Simulation summary

[r²SCAN] HgZnS₂ (I-42d, #122): mean Bader basin volume (Hg) = 24.5 Å³, mean Bader basin volume (Zn) = 13.3 Å³, mean Bader basin volume (S) = 26.1 Å³
[r2SCAN+rVV10] GaSe₂ (Pm, #6): volume = 25.1 Å³ per atom
[r2SCAN+rVV10] C₈H₁₀CuNS (R3, #146): hole mass (along c) = 3.5 m_e
[HSE06] NiTa2O6 (Pbcn): calculated least direct gap = 4.96 eV, calculated band gap with spin-orbit coupling = 4.65 eV